First-principles data

PtGaSi, (101) thin film, roughly 10 angstroms thick, using the ordered phase's crystallographic axes by DFT (PBEsol) → calculated band gap 0.00 eV
orthorhombic Cu2AsSe2S (Cmc21, orthorhombic) by HSE12 → calculated band gap 0.00 eV
hexagonal tungsten silicide by MS0 (remark: doubtful: the gap is so narrow that the bands may be crossed or inverted) → calculated band gap 0.10 eV; vs measured: WSi2 (hexagonal, P6222): band gap 0.4 eV (film, resistivity vs temperature)
Zr2CuZn6, (0001) film, about 11 Å thick (on the ordered crystal's own axes) by WC → calculated band gap 0.00 eV